| formula | system | method | remark | result |
|---|---|---|---|---|
| amorphous Ga-Zn-O with Ga:Zn = 1:2 | Zn atom (bonded to 4 O; 3.56 Å from the defect) at an O vacancy holding two H (charge +2; as one H on metal and a hydroxyl; the missing O was bonded to 2 Ga and 1 Zn; nearest metals Ga at 1.9 Å, Ga at 1.9 Å, Ga at 2.9 Å, Zn at 3.0 Å and Zn at 3.3 Å) | LAK on r²SCAN geometries | such values missed their lab check; a learned potential made the glass | ⁶⁷Zn quadrupole coupling C_Q (eQV_zz/h) 26.7 MHz |
| amorphous Ga-Zn-O with Ga:Zn = 1:5 | Zn atom (bonded to 4 O; 1.96 Å from the defect) at an O vacancy (charge +2; the missing O was bonded to 4 Zn; nearest metals Zn at 2.0 Å, Zn at 2.2 Å, Zn at 2.6 Å, Zn at 2.9 Å and Zn at 3.3 Å) | r2SCAN meta-GGA | such values missed their lab check; a learned potential made the glass | ⁶⁷Zn quadrupole coupling C_Q (eQV_zz/h) -14.3 MHz; asymmetry ηQ of the quadrupole coupling tensor 0.77 |